First-principles data

1. orthorhombic Ca3Zn (010) (space group Cmcm), terminated by Ca over 2 Ca: r²SCAN tensile surface stress averaged over directions 0.0 N/m
2. tetragonal NdRh2Si2 (101) (space group I4/mmm), terminated by half a plane of Nd over Rh: r²SCAN tensile surface stress averaged over directions 1.0 N/m
3. orthorhombic BaIrIn4 (101) (space group Pmma), terminated by half a plane of In over Ba: r²SCAN tensile surface stress averaged over directions 0.9 N/m
4. tetragonal Ca5Ga3 (101) (space group I4/mcm), terminated by half a plane of Ca over Ca and Ga: r²SCAN tensile surface stress averaged over directions 0.5 N/m
5. Sc6GeS5 (space group C2/m), (10-1) surface, ending in Sc6GeS5 over Sc6GeS5: r²SCAN tensile surface stress averaged over directions 1.7 N/m
6. orthorhombic Ca3Al2Si2 (001) (space group Immm), terminated by Ca over Si: r²SCAN tensile surface stress averaged over directions 1.0 N/m
7. rhombohedral La6SbO12 (21-31) (space group R-3), terminated by O over O and 2 O: r²SCAN tensile surface stress averaged over directions 1.1 N/m
8. tetragonal Pr5GeSi2 (001) (space group I4/mcm), terminated by half a plane of Ge over 2 Pr: r²SCAN tensile surface stress averaged over directions -0.1 N/m
9. tetragonal BaMg2Pt2 (001) (space group I4/mmm), terminated by half a plane of Ba over Pt: r²SCAN tensile surface stress averaged over directions 0.0 N/m
10. monoclinic SrLaO (20-1) (space group C2/m), terminated by O over La: r2SCAN+rVV10 tensile surface stress averaged over directions 0.3 N/m
11. tetragonal TbZrSb (103) (space group I4/mmm), terminated by half a plane of Zr over Sb: r2SCAN+rVV10 tensile surface stress averaged over directions 0.9 N/m
12. tetragonal ScB4 (111) (space group P4/mbm), terminated by half a plane of Sc over 2 B: r²SCAN tensile surface stress averaged over directions 1.3 N/m